DFT results

B-Lu co-doped wurtzite AlN with 16.7% B and 16.7% Lu on the cation sites, no applied stress, one SQS realization with cell contents Al32B8Lu8N48; DFT-LDA (remark: the same calculation in r2SCAN+rVV10 missed its lab check); kt^2: 13.3 %
wurtzite AlN in which Ca replaces 2.08% of the cations and O replaces 2.08% of the anions, no applied stress, one SQS realization with cell contents Al47CaN47O; GGA-PBEsol (remark: the same calculation in r2SCAN+rVV10 missed its lab check); kt^2: 8.2 %
Li-Ti co-doped wurtzite GaN with 12.5% Li and 25% Ti on the cation sites, no applied stress, one SQS realization with cell contents Ga30Ti12Li6N48; GGA-PBEsol (remark: not checked against measurements; functionals disagree widely); kt^2: 5.0 %
wurtzite GaN with 33.3% Sc on the cation sublattice, (0001) growth plane, +2% biaxial strain, disorder represented by a single quasi-random Ga32Sc16N48 supercell; GGA-PBEsol (remark: not checked against measurements); kt^2: 19.8 %
wurtzite AlN with Ga on 83.3% of the cation sites, stress-free, one quasi-random Ga40Al8N48 cell; r²SCAN+rVV10 (remark: this method missed its lab check); kt^2: 2.0 %
wurtzite AlN with B on 8.33% of the cation sites, (0001) film at +2% biaxial strain, one quasi-random Al44B4N48 cell; r²SCAN+rVV10 (remark: this method missed its lab check); kt^2: 10.6 %
wurtzite AlN with Sr on 4.17% of the cation sites and Ti on 4.17% of the cation sites, stress-free, one quasi-random Al44Sr2Ti2N48 cell; r2SCAN meta-GGA (remark: the same calculation in r2SCAN+rVV10 missed its lab check); kt^2: 7.3 %
wurtzite AlN with P on 8.33% of the anion sites, stress-free, Al48P4N44 cell; HSE06 hybrid DFT (remark: the same calculation in r2SCAN+rVV10 missed its lab check); kt^2: 6.6 %
wurtzite GaN with 16.7% Yb on the cation sublattice, no applied stress, one SQS realization with cell contents Ga40Yb8N48; r2SCAN meta-GGA (remark: not checked against measurements); kt^2: 4.8 %
Li-Y co-doped wurtzite ZnO with 4.17% Li and 4.17% Y on the cation sites, no applied stress, one SQS realization with cell contents Zn44Li2Y2O48; GGA-PBEsol (remark: not checked against measurements); kt^2: 10.5 %
wurtzite Al0.67Sc0.33N with 4.17% Y on the cation sublattice, no applied stress, one SQS realization with cell contents Al30Sc16Y2N48; DFT-LDA (remark: the same calculation in r2SCAN+rVV10 missed its lab check); kt^2: 28.4 %
Ca-Ti co-doped wurtzite Al0.67Sc0.33N with 4.17% Ca and 4.17% Ti on the cation sites, no applied stress, one SQS realization with cell contents Al28Sc16Ti2Ca2N48; r²SCAN+rVV10 (remark: this method missed its lab check); kt^2: 22.4 %
wurtzite Al0.75Sc0.25N with Zn on 6.25% of the cation sites and compensating vacancies on 2.08% of the N sites, stress-free, one quasi-random Al33Sc12Zn3N47 cell; HSE06 hybrid DFT (remark: the same calculation in r2SCAN+rVV10 missed its lab check); kt^2: 14.5 %
wurtzite Ga0.75Sc0.25N with Gd on 4.17% of the cation sites, stress-free, one quasi-random Ga34Sc12Gd2N48 cell; r²SCAN+rVV10 (remark: not checked against measurements); kt^2: 8.9 %
wurtzite AlN with 50% Ga on the cation sublattice, no applied stress, one SQS realization with cell contents Al24Ga24N48; r2SCAN meta-GGA (remark: the same calculation in r2SCAN+rVV10 missed its lab check); kt^2: 2.9 %
Ca-Zr co-doped wurtzite AlN with 16.7% Ca and 16.7% Zr on the cation sites, (0001) growth plane, +1% biaxial strain, disorder represented by a single quasi-random Al32Ca8Zr8N48 supercell; DFT-LDA (remark: the same calculation in r2SCAN+rVV10 missed its lab check); kt^2: 18.8 %
Mg-Hf co-doped wurtzite GaN with 12.5% Mg and 12.5% Hf on the cation sites, no applied stress, one SQS realization with cell contents Ga36Mg6Hf6N48; HSE06 hybrid DFT (remark: not checked against measurements); kt^2: 7.1 %
wurtzite AlN in which Ca replaces 12.5% of the cations and 4.17% of the N sites are left vacant for charge compensation, no applied stress, one SQS realization with cell contents Al42Ca6N46; DFT-LDA (remark: the same calculation in r2SCAN+rVV10 missed its lab check); kt^2: 10.8 %
wurtzite GaN with 25% Gd on the cation sublattice, no applied stress, one SQS realization with cell contents Ga36Gd12N48; r2SCAN meta-GGA (remark: not checked against measurements); kt^2: 5.6 %
wurtzite AlN with Ca on 16.7% of the cation sites and Zr on 16.7% of the cation sites, stress-free, one quasi-random Al32Ca8Zr8N48 cell; HSE06 hybrid DFT (remark: the same calculation in r2SCAN+rVV10 missed its lab check); kt^2: 8.8 %
wurtzite GaN with Mg on 4.17% of the cation sites and Hf on 4.17% of the cation sites, stress-free, one quasi-random Ga44Mg2Hf2N48 cell; GGA-PBEsol (remark: not checked against measurements); kt^2: 2.2 %
wurtzite Al0.67Sc0.33N with 16.7% In on the cation sublattice, no applied stress, one SQS realization with cell contents Al24Sc16In8N48; r2SCAN meta-GGA (remark: the same calculation in r2SCAN+rVV10 missed its lab check); kt^2: 16.0 %
wurtzite Al0.83Sc0.17N with 16.7% La on the cation sublattice, no applied stress, one SQS realization with cell contents Al32Sc8La8N48; GGA-PBEsol (remark: the same calculation in r2SCAN+rVV10 missed its lab check); kt^2: 13.4 %
wurtzite ZnO with Mg on 33.3% of the cation sites, (0001) film at +2% biaxial strain, one quasi-random Zn32Mg16O48 cell; r2SCAN meta-GGA (remark: not checked against measurements); kt^2: 21.4 %